{"compound": "WCuAl4", "space_group": "Cmme", "system": "Ni substituting for Cu, 1 in 6", "method": "DFT (PBEsol)", "substitution energy E_sub [eV]": -0.9}
{"compound": "gamma-Ge3N4", "system": "selenium-on-nitrogen substitution (Se_N), on 1 of 16 sublattice sites", "method": "DFT (r2SCAN)", "remark": "doubtful: it includes the strain energy of another functional's geometry", "substitution energy E_sub [eV]": 4.2}
{"compound": "Pt6GaBi", "space_group": "P4/mmm", "system": "Hg substituting for Ga, 1 in 4", "method": "revTPSS", "remark": "doubtful: it includes the strain energy of another functional's geometry", "substitution energy E_sub [eV]": 1.6}
{"compound": "ScCd3 intermetallic", "space_group": "P6_3/mmc, no. 194", "system": "lutetium-on-scandium substitution (Lu_Sc), on 1 of 6 sublattice sites", "method": "optB88-vdW", "remark": "doubtful: it includes the strain energy of another functional's geometry", "substitution energy E_sub [eV]": 0.1}
{"compound": "LiH2N", "space_group": "C2, no. 5", "system": "zinc-on-lithium substitution (Zn_Li) (4-fold site), on 1 of 8 sublattice sites", "method": "DFT (r2SCAN)", "remark": "doubtful: it includes the strain energy of another functional's geometry", "substitution energy E_sub [eV]": 2.8}
{"compound": "GeSb2Se4", "space_group": "R3m, no. 160", "system": "indium-on-germanium substitution (In_Ge), on 1 of 4 sublattice sites", "method": "DFT (r2SCAN)", "remark": "doubtful: it includes the strain energy of another functional's geometry", "substitution energy E_sub [eV]": -0.7}
{"compound": "LaRu3Si2 (lanthanum ruthenium silicide)", "space_group": "P6/mmm, no. 191", "system": "calcium-on-lanthanum substitution (Ca_La), on 1 of 6 sublattice sites", "method": "RPBE", "remark": "doubtful: it includes the strain energy of another functional's geometry", "substitution energy E_sub [eV]": 0.5}
{"compound": "Zr2W2C3 (zirconium tungsten carbide)", "space_group": "R3m, no. 160", "system": "chlorine-on-carbon substitution (Cl_C) (site 2 of 3), on 1 of 12 sublattice sites", "method": "vdW-DF-C09", "remark": "doubtful: it includes the strain energy of another functional's geometry", "substitution energy E_sub [eV]": 1.6}
{"compound": "Si3Ge", "space_group": "Imm2", "system": "P substituting for Ge, 1 in 8", "method": "revPBE", "remark": "doubtful: it includes the strain energy of another functional's geometry", "substitution energy E_sub [eV]": 0.2}
{"compound": "HfSnSe4", "space_group": "P-3m1", "system": "Cl substituting for Se (next to 3 Hf), 1 in 16", "method": "DFT (LDA)", "remark": "doubtful: it includes the strain energy of another functional's geometry", "substitution energy E_sub [eV]": -0.8}
{"compound": "TaNbMo4P6 (tantalum niobium molybdenum phosphide)", "space_group": "Cm, no. 8", "system": "sulfur-on-phosphorus substitution (S_P) (site 2 of 3), on 1 of 12 sublattice sites", "method": "DFT (PBEsol)", "substitution energy E_sub [eV]": 0.3}
{"compound": "delta3-MoN", "system": "indium-on-molybdenum substitution (In_Mo) (site 1 of 2), on 1 of 16 sublattice sites", "method": "DFT (r2SCAN)", "remark": "doubtful: it includes the strain energy of another functional's geometry", "substitution energy E_sub [eV]": 3.5}
{"compound": "Si2CGe", "space_group": "Pmm2", "system": "Sb substituting for Si (next to 2 Ge and 2 Si), 1 in 16", "method": "DFT (PBE)", "substitution energy E_sub [eV]": 1.4}
{"compound": "Ga4Al2As5N", "space_group": "Pm, no. 6", "system": "mercury-on-gallium substitution (Hg_Ga) (site 2 of 4), on 1 of 8 sublattice sites", "method": "DFT (PBE)", "remark": "doubtful: it includes the strain energy of another functional's geometry", "substitution energy E_sub [eV]": 1.7}
{"compound": "MoSnS4 (molybdenum tin sulfide)", "space_group": "P-6m2, no. 187", "system": "antimony-on-tin substitution (Sb_Sn), on 1 of 4 sublattice sites", "method": "SevenNet-l3i5+D3(BJ) (machine-learned potential)", "substitution energy E_sub [eV]": 0.9}
{"compound": "ZrNbF6 (zirconium niobium fluoride)", "space_group": "Fm-3m, no. 225", "system": "tantalum-on-zirconium substitution (Ta_Zr), on 1 of 4 sublattice sites", "method": "DFT (r2SCAN)", "substitution energy E_sub [eV]": 3.9}
{"compound": "tetragonal AgInS2", "system": "lead-on-silver substitution (Pb_Ag), on 1 of 8 sublattice sites", "method": "MACE-MPA-0 (machine-learned potential)", "substitution energy E_sub [eV]": 0.2}
{"compound": "Ti5CN4", "space_group": "I4/m, no. 87", "system": "tin-on-titanium substitution (Sn_Ti) (next to 2 C and 4 N), on 1 of 15 sublattice sites", "method": "DFT (PBE)", "substitution energy E_sub [eV]": 6.5}
{"compound": "RuIr intermetallic", "space_group": "R-3m, no. 166", "system": "platinum-on-ruthenium substitution (Pt_Ru), on 1 of 16 sublattice sites", "method": "DFT (PBEsol)", "substitution energy E_sub [eV]": 0.0}
{"compound": "GaBSb2", "space_group": "R3m, no. 160", "system": "silicon-on-antimony substitution (Si_Sb) (next to 3 B and 1 Ga), on 1 of 14 sublattice sites", "method": "DFT (PBE)", "remark": "doubtful: it includes the strain energy of another functional's geometry", "substitution energy E_sub [eV]": 0.0}
{"compound": "B2Al3P4As", "space_group": "R3m, no. 160", "system": "germanium-on-phosphorus substitution (Ge_P) (site 2 of 4), on 1 of 16 sublattice sites", "method": "optB86b-vdW", "remark": "doubtful: it includes the strain energy of another functional's geometry", "substitution energy E_sub [eV]": 0.7}
{"compound": "ScGa2AlO6 (scandium gallium aluminum oxide)", "space_group": "R3, no. 146", "system": "magnesium-on-gallium substitution (Mg_Ga) (site 2 of 2), on 1 of 8 sublattice sites", "method": "DFT (PBE)", "substitution energy E_sub [eV]": 0.2}
{"compound": "tsumoite (BiTe)", "system": "tin-on-bismuth substitution (Sn_Bi) (site 1 of 3), on 1 of 18 sublattice sites", "method": "revPBE+D3(BJ)", "remark": "doubtful: it includes the strain energy of another functional's geometry", "substitution energy E_sub [eV]": 0.0}
{"compound": "Ga5AlN3P3", "space_group": "P3m1, no. 156", "system": "carbon-on-nitrogen substitution (C_N) (next to 4 Ga), on 1 of 12 sublattice sites", "method": "DFT (r2SCAN)", "substitution energy E_sub [eV]": 1.3}